Calculations on Al₂LaNiRu (P4/nmm) with PET-OMat-S (machine-learned potential) yield a volume of 18 Å³/atom.
With LDA, we obtain for ordered Hg₀.₄Mg₀.₆S₀.₈Se₀.₂ (I4̄m2) (remark: doubtful: it includes the strain energy of another functional's geometry) an energy of formation of -1.0 eV/atom.
Calculations on BaNbS3 (Pm-3m) (+1% biaxial strain in the (001) plane) with MS-PBEl yield a volume of 24 Å³/atom.
Calculations on Fe₃Ga₃HfRh₃Ti₂ (Imm2) with PBEsol yield a volume of 13 Å³/atom.
Calculations on CGaRu (P2₁/m) with r2SCAN yield a density of 8.071 g/cm³, a mean distance to the nearest neighbour of 1.949 Å, a lattice constant a of 4.713 Å, a lattice constant b of 4.676 Å, a lattice constant c of 6.911 Å and a β of the conventional cell of 98.94 °.
With AM05, we obtain for AgTi₂ (I4/mmm) a density of states within about 0.2 eV of the Fermi level of 0.706 states/eV per atom and a mean Fermi velocity of 3.300 10⁵ m/s.
With PBEsol, we obtain for AuIn₄ (I4₁/a) (lattice parameters set to AuSn₄ values) a density of states within about 0.2 eV of the Fermi level of 0.421 states/eV per atom.
Calculations on Hf₂IrSi₂ (C2/m) (at 2 GPa) with r2SCAN yield a volume of 16 Å³/atom.
Calculations on As₂O₇Si (P6₃/m) with MACE-MPA-0 (machine-learned potential) yield an energy of formation of -1.7 eV/atom.
Calculations on Pd₂Sn₃ (P6₃/mmc) (-1.5% (101̄0) biaxial strain) with PBEsol yield a computed band gap of 0.0 eV.
Calculations on Ag₅AuCu₂ (Amm2) with EAM (force field) (remark: doubtful: it relaxed to a cell whose proportions differ from the given one's by over 8%) yield a volume of 16 Å³/atom.
With r2SCAN+rVV10, we obtain for Cd₃Pb₂Se₄Te (R3m) a hole mass (harmonic mean over directions) of 0.344 m_e.
With rVV10, we obtain for C18H8N4Te2 (C2/m) (+2% biaxial strain in the (001) plane, other dimensions held) a density of states within about 0.4 eV of the Fermi level of 0.150 states/eV per atom, an energy relative to the unstrained cell of 1.083 meV/atom and a mean in-plane stress, positive in tension of 0.696 GPa.
With MS-PBEl, we obtain for Nb4CoPt3Ge4 (Pm) a density of states within about 0.4 eV of the Fermi level of 0.583 states/eV per atom.
Calculations on AuPd₂V (P4/mmm) with MS-B86bl (remark: doubtful: it includes the strain energy of another functional's geometry) yield an energy of formation of -0.3 eV/atom.
Calculations on KMnC3N3 (Fm-3m) with LDA (remark: doubtful: it includes the strain energy of another functional's geometry) yield an energy of formation of -0.2 eV/atom.